First-principles data

formula & system & theory & remark & thin-film resistivity at 295 K (5 nm thick) [μΩ cm] & thin-film resistivity at 295 K (10 nm thick) [μΩ cm] & thin-film resistivity at 295 K (20 nm thick) [μΩ cm] & thin-film resistivity at 295 K (50 nm thick) [μΩ cm] \\
\hline
GaV$_{2}$C MAX phase & single-crystalline, specularity parameter p = 0, average over crystal orientations & r2SCAN + a Boltzmann size-effect model & not checked against measurements; its bulk resistivity comes from a calculation that missed its lab check & 39.1 & 32.3 & 28.8 & 26.9 \\